Simulation summary

the Wulff shape of wurtzite (P63mc) AlN, with water at a chemical potential of -1.5 eV from a free molecule's energy at 0 K, built from the faces (0001), (10-10), (11-20)
functional: r²SCAN+rVV10
remark: not checked against measurements
area share of the (10-10) faces: 0.0 %
area share of the (0001) faces: 11 %
area share of the (11-20) faces: 89 %

molecular O2 trapped interstitially in an amorphous In/Ga/Zn oxide, In:Ga:Zn = 5:1:3, at a site beside a void where it rests at charge 0 as a triplet O2 molecule, with O bonded to Zn at 2.47 Å, In at 2.64 Å, and O bonded to Zn at 2.40 Å, Fermi level at the conduction band minimum, against O2 gas
functional: DD-PBE0
remark: a learned potential made the glass; not checked against measurements, and a related check on crystals missed; without dispersion; one site in one model; includes a lasting rearrangement of the glass
defect formation energy, q = -1: 0.51 eV

HCOOH adsorbed at the bare (-111) face of monoclinic ZrO2, adsorbed without dissociation, 0.75/nm²
functional: RPBE-D3//r²SCAN+rVV10
remark: at best metastable, as a reacted form is lower in r2SCAN+rVV10
Ead (negative values indicate attraction to the surface): -0.85 eV

amorphous InGaZnO4, Zn atom (neighbours O at 1.89, 1.94, 1.95 and 1.99 Å; nearest metal Zn at 2.90 Å; 2.52 Å from the defect) at interstitial H (charge +1; as a hydroxyl; nearest metals In at 2.4 Å, Zn at 2.5 Å, Zn at 2.6 Å, In at 2.6 Å and Ga at 2.7 Å)
functional: r²SCAN ΔSCF
remark: not checked against measurements; a learned potential made the glass; without the cell's charged background, about 0.2 eV higher per unit of positive charge
Zn 2p core-level binding energy shift relative to the Zn average in the defect-free film: 0.28 eV

Pbcn HfO2 (111) slab in vacuum (5 cation layers), H2O adsorbed on both surfaces at 4 per 48 Å² each, indexed to lattice parameters 4.9, 5.7 and 5.2 Å
functional: r²SCAN+rVV10
remark: not checked against measurements; some molecules are loosely bound and turn easily; sensitive to the arrangement of H
average bond length in cation layer 1 from the surface with the higher vacuum level: 2.078 angstrom
average bond length in cation layer 2 from the surface with the higher vacuum level: 2.081 angstrom
average bond length in cation layer 3 from the surface with the higher vacuum level: 2.081 angstrom
average bond length in cation layer 4 from the surface with the higher vacuum level: 2.080 angstrom
average bond length in cation layer 5 from the surface with the higher vacuum level: 2.080 angstrom

beta-Si3N4 (0001) surface bearing 6.0 NH2 and 6.0 NH per nm², etch step (*N)SiF3 + HCOOH(g) → *NH + SiF3(OCHO)(g) (HCOOH breaking the last Si-N back bond; once the site has reacted with 2 HF), A = 1.50 nm² per surface cell
functional: RPBE//r²SCAN+rVV10
remark: not checked against measurements
E_ads before reaction (negative = bound): -0.17 eV
energy of the separated products relative to the separated reactants: -0.51 eV
reaction energy before product desorption, relative to the separated reactants: -0.35 eV
desorption energy of the product molecule: -0.15 eV

reaction HCl + GeH3(OH) → H2O + GeH3Cl in aqueous solution, in pure water, 1 M undissociated molecules, continuum solvation only
functional: PBE0-D3(BJ)/SMD//B3LYP-D4
remark: checked against only a few measurements
reaction free energy at 25 °C: -53.8 kJ mol⁻¹

gaseous SnCl2(NEt2)⁺, in loosely held pieces, cation of: dichloro(diethylamido)tin
functional: ωB97M-V//ωB97X-D3(BJ)
GS spin multiplicity: 1